Calculated properties

The (100) surface plane of TlHBr₂ [I4/mcm] (d_slab = 11.0 Å) was studied in TASK, where its E_vac − E_CBM equals 2.05 eV.

Within r2SCAN+rVV10, the (110) surface plane of RuRhZnSn [F4̄3m] (d_slab = 8.7 Å) is found to have a γ_surf of 2.02 J/m^2.

Within LDA, the (110) surface plane of MgRuIrGe [F4̄3m] (d_slab = 4.3 Å) (remark: doubtful: it includes the strain energy of another functional's geometry) is found to have a γ_surf of 1.97 J/m^2.

An isolated sheet of Mo₄ReS₈Se₂ [Cm] (1-layer) was studied in r2SCAN+D3(BJ), where its cleaving energy equals 0.45 J/m^2.